Calculated properties

Rh$_3$Cu$_7$ (C2/m), (100) surface, 12.9 Å thick layer
functional: SG4
remark: doubtful
density of states within about 0.2 eV of the Fermi level: 1.081 states/eV per atom

WIr$_2$Al$_8$ (Immm), (001) surface, 16.5 Å thick layer
functional: r²SCAN+SOC
density of states within about 0.2 eV of the Fermi level: 0.330 states/eV per atom

Y$_2$PTe (P6$_3$/mmc), (11$\bar{2}$0) surface, 4.1 Å thick layer
functional: r²SCAN
density of states within about 0.2 eV of the Fermi level: 0.515 states/eV per atom

YScCS (R3m), (11$\bar{2}$0) surface, 8.9 Å thick layer
functional: LDA+SOC
density of states within about 0.2 eV of the Fermi level: 0.192 states/eV per atom

Sc$_4$PtAu$_2$Zn (R$\bar{3}$m), (11$\bar{2}$0) surface, 11.7 Å thick layer
functional: vdW-DF2
density of states within about 0.2 eV of the Fermi level: 0.913 states/eV per atom

In$_8$Al (I4/mmm), (100) surface, 5.1 Å thick layer
functional: HSE
density of states within about 0.2 eV of the Fermi level: 0.504 states/eV per atom

Nb$_2$Ni (I4/mcm), (100) surface, 6.2 Å thick layer
functional: LDA
density of states within about 0.2 eV of the Fermi level: 1.504 states/eV per atom

Ti$_5$TaN$_6$ (C2/m), (010) surface, 4.5 Å thick layer
functional: GGA-PBEsol
density of states within about 0.2 eV of the Fermi level: 0.601 states/eV per atom

Sc2Fe3Cu (P63/mmc), (10-10) surface, 8.3 Å film
functional: r²SCAN+rVV10
density of states within about 0.2 eV of the Fermi level: 0.871 states/eV per atom
spin polarisation near the Fermi level: -40.34 %
largest spin moment on one atom: 2.846 μB

ScFeSi, (100) film, about 10 Å thick (on the ordered crystal's own axes)
functional: SOGGA
density of states within about 0.2 eV of the Fermi level: 0.796 states/eV per atom
spin polarisation near the Fermi level: -40.87 %
largest spin moment on one atom: 1.592 μB

Au$_8$Sb, (110)-oriented film, thickness ≈ 13 Å, Pd substituted for the outermost Au
functional: HSE
density of states within about 0.2 eV of the Fermi level: 0.259 states/eV per atom

La$_6$Co$_2$Pd, (11$\bar{2}$0)-oriented film, ~14 Å slab cut parallel to the {10-10} planes of the hexagonal parent structure
functional: MVS
density of states within about 0.2 eV of the Fermi level: 1.140 states/eV per atom

V$_3$CrSe$_8$ (R$\bar{3}$m), two-dimensional structure, 1-layer
functional: rVV10
density of states within about 0.2 eV of the Fermi level: 0.645 states/eV per atom
spin polarisation near the Fermi level: -41.87 %
largest spin moment on one atom: 2.259 μB

MnBSi (P2$_1$/m), (010) surface, 5.7 Å thick layer
functional: mBEEF
remark: doubtful
density of states within about 0.2 eV of the Fermi level: 0.333 states/eV per atom
spin polarisation near the Fermi level: -12.54 %
largest spin moment on one atom: 2.757 μB

Ca$_2$AuGa (Amm2)
functional: GGA-PBEsol
density of states within about 0.2 eV of the Fermi level: 0.807 states/eV per atom
mean Fermi velocity: 4.160 10⁵ m/s
shear modulus (Hill average): 16.72 GPa
Young's modulus (Hill average): 44.47 GPa
Poisson's ratio (Hill average): 0.330
longitudinal speed of sound in a polycrystal: 3.381 km/s

Zr$_2$Ti$_3$Ni$_2$ (C2/m), (110) surface, 14.3 Å thick layer
functional: r²SCAN
density of states within about 0.2 eV of the Fermi level: 1.091 states/eV per atom

W$_2$IrRh, (110)-oriented film, thickness ≈ 8 Å, Ni substituted for the outermost Rh
functional: GGA-PBEsol
density of states within about 0.2 eV of the Fermi level: 0.831 states/eV per atom

Bi2AsSe (R-3m)
functional: LDA
density of states within about 0.2 eV of the Fermi level: 0.540 states/eV per atom
mean Fermi velocity: 9.034 10⁵ m/s

LaNiGe (P6$_3$/mmc)
functional: LDA
density of states within about 0.2 eV of the Fermi level: 1.032 states/eV per atom

W$_3$Ag (Immm), (010) surface, 8.8 Å thick layer
functional: r²SCAN
density of states within about 0.2 eV of the Fermi level: 0.778 states/eV per atom

Ti2ZnGe3, (110) film, about 8 Å thick (on the ordered crystal's own axes), with Hf for the outermost Ti
functional: GGA-PBEsol
density of states within about 0.2 eV of the Fermi level: 0.505 states/eV per atom

YFeGe (I4/mmm)
functional: PBEsol+SOC
density of states within about 0.2 eV of the Fermi level: 0.500 states/eV per atom
largest spin moment on one atom: 0.333 μB
largest orbital moment on one atom, in size: 0.018 μB

Sc$_3$SiTe$_2$ (C2/m), (010) surface, 18.0 Å thick layer
functional: r²SCAN+SOC
density of states within about 0.2 eV of the Fermi level: 0.441 states/eV per atom

NbAu$_4$, (0001)-oriented film, film thickness ~12 Å, {111}-oriented with respect to the parent cubic axes, Hg in place of the outermost Au
functional: GGA-PBEsol
density of states within about 0.2 eV of the Fermi level: 0.604 states/eV per atom